With DFT (PBE), we obtain for an iron-on-titanium substitution in strontium titanium trioxide [#160] (1 in every 7 substituted) a ΔE_sub of 6.44 eV.